Simulation summary

DFT (r2SCAN) predicts that Zr2SiN (P63/mmc) has an incompressibility of 171 GPa.
AMSET (on r²SCAN's bands) predicts that ScAlO3 (scandium aluminate) (P63cm) (wavelength: 193, thickness: 2000, diameter: 50, bias: 3, gap: HSE06, bands: semilocal) has an electron mobility in the photodiode of 7.6 cm²/(V s) and a mobility μ_p of holes in the photodiode material of 22.1 cm²/(V s).
r²SCAN+U predicts that Mg3Fe4V6O24 (P-1) has a theoretical min. direct gap of 2.69 eV.
r²SCAN with independent particles and HSE06's gap, at long wavelengths predicts that Y2Te4O11 (C2/c) (gap: HSE06, wavelength: 589, thickness: 500) has a static refractive index in the independent-particle approximation of 2.05 and a zero-frequency birefringence at the independent-particle level of 0.231.
hybrid DFT (HSE06) gives TiGeO4 (Cmmm) (temperature: 300) a BTE-calculated κ_latt in the direction of easiest heat flow at room temperature (DFT-HSE06) of 26.81 W/(m K), a direction-averaged LTC in the isotopically pure limit at room temperature (phonon BTE at the HSE06 level) of 19.34 W/(m K), a HSE06-BTE ratio of four-phonon to total scattering for heat-conducting modes at room temperature of 6.9 %, a MFP below which phonons contribute 50% of κ_lat at room temperature (HSE06, BTE) of 25.2 nm, a κ_lat (a axis, 300 K, HSE06 BTE) of 14.19 W/(m K) and a κ_ph,b (300 K, HSE06 BTE) of 16.13 W/(m K).
DFT (r2SCAN) gives Nb5Bi (110) (Cmmm) a vacuum work function of 4.24 eV.
derived from AMSET without the carriers' screening of phonons (r²SCAN's bands fitted to HSE06's, with spin-orbit coupling), and from the phonons' Boltzmann equation (r²SCAN+rVV10) gives Zn3BeS4 (R3m) an n-type zT_max at 600 K with κ_lat extrapolated from 300 K of 0.068.
r²SCAN with the coupling to phonons predicts that DyAgTl2 (I4/mmm) has a Sommerfeld constant γ from r2SCAN of 4.90 mJ/(mol K²).